Simulation summary

ωB97X-D3(BJ) gives gaseous Pt(vtms)(CO)2⁺ (doublet, cation of: dicarbonyl(vinyltrimethylsilane)platinum) a Hirshfeld charge of the platinum atom of 0.39 e, a Hirshfeld charge on the vinyltrimethylsilane ligand of 0.28 e, a Hirshfeld q_min(CO ligand) of 0.16 e, a highest net charge on an individual carbonyl ligand from Hirshfeld population analysis of 0.17 e, a Hirshfeld spin density on Pt of 0.57 and a Hirshfeld spin population on the vinyltrimethylsilane ligand of 0.25.